Simulation summary

- gaseous CoO(OH), name: hydroxooxocobalt: binary-encounter-Bethe (BEB) theory on G0W0 levels//ωB97X-D3(BJ) (remark: not checked against measurements) total ionization cross section at an incident electron energy of 12 eV 0.106 Å², total ionization cross section at an incident electron energy of 15 eV 0.827 Å², total ionization cross section at an incident electron energy of 20 eV 2.20 Å², total ionization cross section at an incident electron energy of 30 eV 4.18 Å², total ionization cross section at an incident electron energy of 50 eV 6.19 Å², total ionization cross section at an incident electron energy of 70 eV 6.94 Å²
- gaseous Si(tBu)Cl2, name: (tert-butyl)dichlorosilicon: binary-encounter-Bethe (BEB) theory on Hartree-Fock orbitals with an ωB97M-V threshold (remark: this method missed its lab check) maximum total electron ionization cross section σ_max 19.3 Å²